Within LAK on r2SCAN geometries, an O atom (bonded to 2 In and 1 Zn; 3.43 Å from the defect) at interstitial H (charge +1; as a hydroxyl; nearest metals In at 2.6 Å, Zn at 2.6 Å, In at 2.6 Å, Ga at 2.7 Å and Zn at 2.9 Å) in a-InGaZnO4 (cooling rate 3 K/ps) (remark: such values missed their lab check; a learned potential made the glass; includes a lasting rearrangement of the glass) is found to have an oxygen-17 quadrupolar coupling C_Q of 4.31 MHz.